First-principles data

DFT-r2SCAN run on Zn2Ti3O8 in No. 12 finished: calculated smallest valence-to-conduction band separation at the same k-point = 2.84 eV
DFT-HSE06 run on In4SnS4 in No. 205 finished: calculated smallest valence-to-conduction band separation at the same k-point = 2.19 eV, calculated band-gap energy (incl. SOC) = 2.13 eV, calculated minimum direct band gap with spin-orbit coupling = 2.13 eV
DFT-HSE06 run on Rb2SiTe2S in P-1 finished: calculated smallest valence-to-conduction band separation at the same k-point = 2.73 eV, calculated band-gap energy (incl. SOC) = 2.61 eV, calculated minimum direct band gap with spin-orbit coupling = 2.61 eV
DFT-HSE06 run on Rb2NdPuO6 in No. 225 (remark: 4f levels left out) finished: calculated smallest valence-to-conduction band separation at the same k-point = 3.25 eV
r²SCAN+rVV10 run on K3SnSe3 in P21/c finished: calculated smallest valence-to-conduction band separation at the same k-point = 2.12 eV, calculated band-gap energy (incl. SOC) = 2.08 eV
DFT-HSE06 run on Ba3Te2S in No. 164 finished: calculated smallest valence-to-conduction band separation at the same k-point = 2.67 eV, calculated band-gap energy (incl. SOC) = 2.03 eV, calculated minimum direct band gap with spin-orbit coupling = 2.48 eV
DFT-HSE06 run on Ca2ScTaO6 in No. 11 finished: calculated smallest valence-to-conduction band separation at the same k-point = 5.07 eV, calculated band-gap energy (incl. SOC) = 4.94 eV, calculated minimum direct band gap with spin-orbit coupling = 5.00 eV
DFT-HSE06 run on K2LiPdF6 in No. 139 finished: calculated smallest valence-to-conduction band separation at the same k-point = 2.69 eV
DFT-r2SCAN run on SrTi2F11 in No. 2 finished: calculated smallest valence-to-conduction band separation at the same k-point = 1.90 eV
DFT-HSE06 run on Ca11GaSb9 in No. 45 finished: calculated smallest valence-to-conduction band separation at the same k-point = 1.38 eV, calculated band-gap energy (incl. SOC) = 1.27 eV, calculated minimum direct band gap with spin-orbit coupling = 1.35 eV
DFT-HSE06 run on K3VSi2O7 in No. 63 finished: calculated smallest valence-to-conduction band separation at the same k-point = 3.10 eV
DFT-HSE06 run on K4(O2)3 (potassium sesquioxide) in No. 9 finished: calculated smallest valence-to-conduction band separation at the same k-point = 0.29 eV
DFT-r2SCAN run on Ba2YF7 in No. 15 finished: calculated smallest valence-to-conduction band separation at the same k-point = 7.94 eV
DFT-HSE06 run on KYZnCl6 in P-31c finished: calculated smallest valence-to-conduction band separation at the same k-point = 5.99 eV, calculated band-gap energy (incl. SOC) = 5.97 eV
DFT-HSE06 run on Rb2CeUS4 in P2/m finished: calculated smallest valence-to-conduction band separation at the same k-point = 0.81 eV
DFT-HSE06 run on Ba16Re6O37 in No. 12 finished: calculated smallest valence-to-conduction band separation at the same k-point = 2.58 eV, calculated band-gap energy (incl. SOC) = 2.55 eV, calculated minimum direct band gap with spin-orbit coupling = 2.55 eV
DFT-HSE06 run on KPuCl6 in No. 12 finished: calculated smallest valence-to-conduction band separation at the same k-point = 1.80 eV
DFT-HSE06 run on KOs(PO4)2 in No. 148 finished: calculated smallest valence-to-conduction band separation at the same k-point = 2.40 eV
DFT-HSE06 run on Li3Fe2TiO6 in No. 2 finished: calculated smallest valence-to-conduction band separation at the same k-point = 1.75 eV
DFT-HSE06 run on SnN2F2 in No. 8 finished: calculated smallest valence-to-conduction band separation at the same k-point = 4.78 eV, calculated band-gap energy (incl. SOC) = 4.06 eV, calculated minimum direct band gap with spin-orbit coupling = 4.76 eV
DFT-HSE06 run on Cs2NaNdBr6 in No. 225 (remark: 4f levels left out) finished: calculated smallest valence-to-conduction band separation at the same k-point = 5.30 eV
DFT-HSE06 run on Sn2Si2O7 in P-1 finished: calculated smallest valence-to-conduction band separation at the same k-point = 4.06 eV, calculated band-gap energy (incl. SOC) = 4.01 eV, calculated minimum direct band gap with spin-orbit coupling = 4.06 eV
DFT-HSE06 run on Cs4AtBr3 in No. 65 finished: calculated smallest valence-to-conduction band separation at the same k-point = 4.59 eV, calculated band-gap energy (incl. SOC) = 3.86 eV, calculated minimum direct band gap with spin-orbit coupling = 3.86 eV
GW (G₀W₀@r²SCAN) run on Rb2PtF6 (rubidium hexafluoroplatinate(IV)) in No. 164 finished: calculated smallest valence-to-conduction band separation at the same k-point = 7.13 eV, quasi-particle pole strength at the valence band top = 0.81, quasi-particle pole strength at the conduction band bottom = 0.82, calculated band-gap energy (incl. SOC) = 6.89 eV, calculated minimum direct band gap with spin-orbit coupling = 6.91 eV
DFT-HSE06 run on GeH3Cl (chlorogermane) in No. 36 finished: calculated smallest valence-to-conduction band separation at the same k-point = 6.11 eV, calculated band-gap energy (incl. SOC) = 5.97 eV
DFT-HSE06 run on MgGa2SnO6 in No. 146 finished: calculated smallest valence-to-conduction band separation at the same k-point = 4.48 eV, calculated band-gap energy (incl. SOC) = 4.30 eV, calculated minimum direct band gap with spin-orbit coupling = 4.48 eV
DFT-HSE06 run on Cs2MnSiO4 in No. 36 finished: calculated smallest valence-to-conduction band separation at the same k-point = 4.05 eV
r²SCAN+rVV10 run on Ag3NbTe2S2 in No. 35 finished: calculated smallest valence-to-conduction band separation at the same k-point = 1.67 eV, calculated band-gap energy (incl. SOC) = 1.17 eV
DFT-HSE06 run on Rb2Sc4O7 in P-31m finished: calculated smallest valence-to-conduction band separation at the same k-point = 6.14 eV, calculated band-gap energy (incl. SOC) = 5.99 eV
DFT-HSE06 run on Mg2Pd3O8 in No. 12 finished: calculated smallest valence-to-conduction band separation at the same k-point = 2.87 eV, calculated band-gap energy (incl. SOC) = 2.72 eV
r²SCAN+U run on PbRhPuO6 in No. 163 finished: calculated smallest valence-to-conduction band separation at the same k-point = 0.87 eV, calculated band-gap energy (incl. SOC) = 0.70 eV
DFT-HSE06 run on NaCeTeS in No. 160 finished: calculated smallest valence-to-conduction band separation at the same k-point = 2.35 eV